Computed values

DFT-r2SCAN predicts that intermetallic CrAu₅ (C2/m) (-1% strain applied along the [001] axis) has a magnetic moment of 0.00 μB/atom. SevenNet-0 (machine-learned potential) predicts that intermetallic Ta₇Co (Pm3̄) has a lowest optical phonon at the zone centre (negative if imaginary) of 74.42 cm⁻¹. DFT-PBEsol gives HfVO4 (C2/m) (+1.6% biaxial strain in the (001) plane) a volume of 13.1 Å³/atom. DFT-HSE06 gives Sn2PtSe6 (P-3m1) (on the lattice of Sn2PtS6) a calculated smallest direct gap of 1.548 eV. DFT-PBEsol gives intermetallic Ti₂Co₃Ni₂Al₃ (P4mm) (ε = +4.5% along [100], all other strain components zero) a magnetic moment of 0.01 μB/atom. PET-OMat-S (machine-learned potential) gives intermetallic MgSn₃ (P4/mmm) a highest zone-centre vibration of the computed cell of 131.3 cm⁻¹. DFT-HSE06 gives C₅Si₂Ti₂V (P3m1) (under biaxial strain of +3% in the (112̄0) plane, other dimensions fixed) (remark: doubtful: the cells may be in different spin or electronic states, so their differences needn't come from the stated change) a largest spin moment on one atom of 0.935 μB, an energy relative to the unstrained cell of 15.18 meV/atom and a mean in-plane stress, positive in tension of 10.83 GPa. DFT-PBEsol predicts that the titanium rhodium zinc germanide TiRh₄Zn₂Ge (P4/mmm) (+2% (001) biaxial strain) has a density of states within about 0.2 eV of the Fermi level of 0.335 states/eV per atom and a mean in-plane stress, positive in tension of 3.900 GPa. rSCAN gives the lead tin sulfide PbSnS₂ (Amm2) (under biaxial strain of +1% in the (001) plane, other dimensions fixed) a hole mass (harmonic mean over directions) of 0.229 m_e. r²SCAN+rVV10 predicts that MoMnCo6 (P-6m2) (remark: doubtful) has a density of states within about 0.2 eV of the Fermi level of 0.964 states/eV per atom, a spin polarisation near the Fermi level of -21.42 % and a largest spin moment on one atom of 3.378 μB. DFT-r2SCAN predicts that Heusler Co₂FeIn (Fm3̄m) has a magnetic moment of 1.37 μB/atom. DFT-r2SCAN gives intermetallic La₃Pd₄Cu₄ (Immm) (+0.5% strain applied along the [100] axis) a volume of 19.5 Å³/atom.